PBEsol on r²SCAN geometries predicts that a substitutional Ir atom in hexagonal hafnium metal (space group P6_3/mmc) (remark: not checked against measurements) has a heat of solution of Ir from bulk iridium of -0.63 eV.

HISS gives the Si-Si + Cl complex at a regular bond near the nitrided SiO2/Si(001) interface (in the silicon, 1.2 Å away from interface 1) (remark: one site in one model; a metastable level in HSE06; the defect moves or rebonds away from this site; the same calculation in HSE06 missed its lab check) a +1/0 trap level above the silicon valence band edge of 1.01 eV and a 0/-1 trap level above the silicon valence band edge of 0.47 eV.

harmonic transition-state theory on RPBE//rev-vdW-DF2 predicts that loss of one H atom from adsorbed AlH3Cl to the surface, forming AlH2Cl* and H*, on Al-terminated NiAl(100) has a log10(kf/s⁻¹) at 200 °C of 8.2, a log10(kf/s⁻¹) at 300 °C of 9.0, a log10(kf/s⁻¹) at 400 °C of 9.6 and a log10 of the reverse reaction rate per site in s⁻¹ at unit coverages and 300 °C of 8.1.

HSE06 hybrid DFT predicts that a H interstitial in cubic zinc monoselenide (μ_tot(q = +1) = 0 μB, μ_tot(q = 0) = 1 μB) (remark: a lower electronic state was found; one charge is never the lowest (negative U); one vibration describes it poorly; such values missed their lab check) has an electron–phonon coupling strength (Huang–Rhys factor) in charge state +1, from the geometry of charge state 0 of 120, an effective phonon energy ħΩ in charge state +1, along the +1/0 configuration coordinate of 23 meV and an effective phonon energy ħΩ in charge state 0, along the +1/0 configuration coordinate of 24 meV.

r2SCAN meta-GGA gives B-substituted InGaZnO4 (R3m, 11.1% of the Zn sublattice, 1.4×10²¹ cm⁻³) (Ga/Zn layer-ordered crystal, periodic neutral dopants on Cs sites, pristine r2SCAN cell, no SOC) (remark: the same calculation in HSE06 missed its lab check; another form is close in energy, and other methods may prefer it) a calculated doping-induced band gap change between the host-like band edges of 0.006 eV.

r²SCAN ΔSCF on r²SCAN+rVV10 geometries predicts that an O atom (in a molecule with no bond to the surface; bonded to C; accepting an H bond from O) of intact adsorbed EtCOOH on TMS-functionalized α-cristobalite SiO2(101) with 2.4 O-TMS and 2.4 OH per nm² (surface coverage 0.61 nm⁻²) (remark: not checked against measurements; one of several forms of this termination; at best metastable, as a reacted form is lower) has a ΔBE O 1s vs. gaseous propionic acid reference (O bonded to C) of -1.04 eV, an initial-state part of the O 1s shift (relative to O bonded to C in gaseous EtCOOH) of 0.08 eV and a final-state (screening) part of the O 1s shift (relative to O bonded to C in gaseous EtCOOH) of -1.12 eV.

LAK on r²SCAN geometries predicts that a Ga atom (bonded to 4 O at 1.81 to 1.90 Å) (the higher in coupling of 2 such) in a-In-Ga-O (cation ratio In:Ga = 1:5) (melt-quench model no. 3, without defects) (remark: such values missed their lab check; a learned potential made the glass; the sign means little, as η is near 1) has a quadrupole interaction constant C_Q of the ⁷¹Ga nucleus of -17.2 MHz.

r²SCAN on r²SCAN+rVV10 geometries predicts that intact adsorbed PH3 on clean p(2×2)-reconstructed Si0.5Ge0.5(100) surface with asymmetric dimers (surface coverage 0.82 nm⁻²) (remark: one random arrangement of the alloy) has a ΔVL on adsorption with respect to the adsorbate-free substrate of -0.70 eV.

HSE06 hybrid DFT gives Y on W's site in 2H-WS2 (space group P63/mmc) (remark: a charge may not be stable; not checked against measurements) a transition level ε(-2/-3) measured from the VBM of 1.58 eV and a transition level ε(-2/-3) measured down from the CBM of 0.01 eV.

PBEsol on rescaled r²SCAN geometries predicts that cubic osmium monosilicide (space group Pm-3m) (remark: not checked against measurements) has a bulk ballistic conductance per unit area along [10-1] at 300 K of 0.470 ×10¹⁵ S/m².

harmonic transition-state theory on RPBE//rev-vdW-DF2 gives the reaction HCHO* → CH2* + O* on Ru(0001) precovered with 1.9 chd per nm² (1.59 nm² cell, chd: 1,3-cyclohexadiene) a log10(kf/s⁻¹) at 200 °C of 3.8, a log10(kf/s⁻¹) at 300 °C of 5.5, a log10(kf/s⁻¹) at 400 °C of 6.6 and a log10 of the reverse reaction rate per site in s⁻¹ at unit coverages and 300 °C of -3.5.

r2SCAN meta-GGA predicts that Mg replacing In paired with Zr replacing In in bixbyite diindium trioxide (space group Ia-3) (Q = 0 e, one In site with CN = 6, d(In–O) = 2.18 Å, the other with CN = 6, d(In–O) = 2.13–2.23 Å) (remark: such values missed their lab check) has an initial-state ΔBE(O 1s) vs. defect-free crystal (single atom at r = 3.1 Å from defect center) of 0.13 eV, an initial-state O 1s core-level binding-energy shift relative to the perfect crystal, averaged over 2 atoms 3.5 Å from the defect center of -0.51 eV and an initial-state ΔBE(O 1s) vs. defect-free crystal (single atom at r = 3.7 Å from defect center) of 0.06 eV.